Calculated properties

Crystal & Symmetry & Functional & Calculated G₀W₀ gap [eV] \\
\hline
TiSnMoO7 & P21/m & G₀W₀@r2SCAN & 3.65 \\